First-principles data

formula & space group & system & theory & result \\
\hline
triclinic NiS8V4 & P-1 & double counting: fixed, kelvin: 600 & PBEsol+DMFT at 600 K with a fixed double counting, paramagnetic & DMFT bandgap Eg in the PM phase 0.0 eV; DMFT quasiparticle mass enhancement m*/mb 1.9; DMFT-calculated electronic heat capacity coefficient per f.u. 74.5 mJ/(mol K²); largest screened local moment along one axis from paramagnetic DMFT 0.9 μB; largest instantaneous local magnetic moment along one axis from DMFT 1.98 μB \\
cubic AlCo3Fe4 & Im-3m & - & r2SCAN & enthalpy of formation -0.1 eV atom⁻¹ \\